DFT results

RPBE//rev-vdW-DF2 gives MoI3 on Mo(110) (remark: the same calculation in rev-vdW-DF2 missed its lab check on binding energies; a bond is so stretched that an adsorbate may be little more than its pieces; some starts fell apart, so it may be short-lived) a free energy of adsorption with harmonic vibrational contributions at 200 °C and 10 Pa of -3.50 eV, a free energy of adsorption with harmonic vibrational contributions at 300 °C and 10 Pa of -3.20 eV and a free energy of adsorption with harmonic vibrational contributions at 400 °C and 10 Pa of -2.90 eV.